Computed values

HfZr$_2$O$_5$Te [Pmmn, orthorhombic]
functional: r2SCAN+rVV10
magnetization M: 0.00 μB/atom

Na$_2$Ga$_2$O(BO$_3$)$_2$ [P-31c, trigonal]
functional: DFT-r2SCAN
magnetization M: 0.00 μB/atom

cesium hexafluoroarsenate (CsAsF$_6$) [R-3m, rhombohedral]
functional: r2SCAN+rVV10
magnetization M: 0.00 μB/atom

CaFe$_2$SiO$_6$ [C2, monoclinic]
functional: r2SCAN+U
magnetization M: 0.00 μB/atom

MoFeAl$_4$ [P6$_4$22, hexagonal]
functional: DFT-r2SCAN
magnetization M: 0.34 μB/atom

La$_2$RhI$_2$ [R-3m, rhombohedral]
functional: r2SCAN+rVV10
magnetization M: 0.00 μB/atom

Sr$_2$HgF$_6$ [P-3m1, trigonal]
functional: DFT-r2SCAN
magnetization M: 0.00 μB/atom

Cs3CuO3 [P-62m]
functional: DFT-PBE
magnetization M: 0.00 μB/atom

K2Co5O9 [C2/m]
functional: r2SCAN+U
magnetization M: 0.00 μB/atom

monoclinic FeMoO(PO4) [C2/c]
functional: DFT-r2SCAN
magnetization M: 0.00 μB/atom

Ti$_3$VO$_8$ [Cmmm, orthorhombic]
functional: DFT-r2SCAN
magnetization M: 0.00 μB/atom

ErOs3Si2 [Imma]
functional: DFT-PBE
remark: 4f moments left out
magnetization M: 0.00 μB/atom

Be$_2$VF$_7$ [Imma, orthorhombic]
functional: r2SCAN+U
remark: the magnetic order is undecided
magnetization M: 0.20 μB/atom

Cs2PoF6 [P31c]
functional: DFT-HSE06
magnetization M: 0.00 μB/atom

Ta$_3$Nb$_2$S$_2$ [I4/mmm, tetragonal]
functional: DFT-r2SCAN
magnetization M: 0.00 μB/atom

Li$_2$Be(CO$_3$)$_2$ [R3, rhombohedral]
functional: DFT-r2SCAN
magnetization M: 0.00 μB/atom